Calculated properties

r2SCAN meta-GGA gives an O atom (bonded to 2 Ga and 1 Zn; 2.87 Å from the defect) at an O vacancy (charge +2; the missing O was bonded to 1 In and 2 Zn; nearest metals In at 2.3 Å, Zn at 2.5 Å, Zn at 2.8 Å, Ga at 3.2 Å and Ga at 3.4 Å) in low-density a-InGaZnO4 (ρ = 4.75 g/cm³) (remark: such values missed their lab check; a learned potential made the glass) a quadrupole coupling C_Q of ¹⁷O of 4.83 MHz and a field-gradient asymmetry η of 0.06.